bare (101) surface of anatase TiO$_2$, surface Ti atom (bonded to 5 O, and to F of the adsorbate; 0.9 Å below the adsorbate-free surface's top heavy atom; one of 2 alike) beside reacted hexafluorobutadiene (rearranged), surface coverage 0.86 nm⁻² / PBEsol ΔSCF on r2SCAN+rVV10 geometries (remark: its lab check passed, but had no case like this; other products may be lower; less sure for a transition metal in a compound) / Ti 2p3/2 binding energy shift relative to the substrate peak: -0.11 eV
bare TiN(100), surface Ti atom (bonded to 5 N, and to Si of the adsorbate; level with the adsorbate-free surface's top heavy atom) beside the adsorbed product of the step SiH(NMe2)3 → SiH(NMe2)2* + NMe2*, coverage 0.86 per nm² / RPBE ΔSCF on r2SCAN+rVV10 geometries (remark: its lab check passed, but had no case like this; the program warned about the relaxation's electronic state; the product may have lower forms) / Ti 2p3/2 binding energy shift relative to the substrate peak: -0.01 eV
clean (001) face of TiSi$_2$ in the C54 structure, surface Ti atom (bonded to 8 Si, and to Cl of the adsorbate; 0.1 Å above the adsorbate-free surface's top heavy atom; one of 2 alike) beside reacted SnCl4 (split into Cl2Sn (on Si and Ti) and 2 × Cl (on Ti)), surface coverage 0.64 nm⁻² / PBEsol ΔSCF on r2SCAN+rVV10 geometries (remark: its lab check passed, but had no case like this; the thin slab distorts; the surface is metastable, as it has a lower form; other products may be lower) / Ti 2p3/2 binding energy shift relative to the substrate peak: 0.84 eV